Calculated properties

With transition-state theory on r2SCAN+rVV10 (no better than guessing on published processes), we obtain for the initial uptake of tetrakis(tert-butoxo)hafnium after the inhibitor trimethoxy(propyl)silane (100 Pa; a layer with a one-molecule gap in each cell wherever it stays) on bare Cu(111) as against amorphous HfO₂ with 6.7 × 10¹⁴ OH/cm² (precursor at 10 Pa) (remark: this method missed its lab check on sticking probabilities; first steps on ideal surfaces, not a film's selectivity; one patch of a glass that a learned potential made; this approach missed its lab check on selectivity) an orders of magnitude by which uptake on Cu(111) is faster than on HfO₂ at 150 °C of 12.6.